Computed values

free-standing (010) nanosheet of β-Ga2O3 (C2/m) containing 7 layers of cations, clean slab, indexed to a 12.2 × 3.0 × 5.8 Å bulk cell by r2SCAN+rVV10 (remark: not checked against measurements) -> magnitude of the in-plane cation–anion polar displacement at the film center 0.056 Å, unsigned cation–anion polar displacement along the film normal at mid-thickness 0.000 Å